Computed values

Crystal	Symmetry	System	Functional	Calculated bandgap [eV]
K₂Na₃Ag₃Se₄	Cm, No. 8	-	HSE06@PBE	1.76
Mg3Al2N4	C2/c	-3% uniaxial strain along [001]	vdW-DF	3.01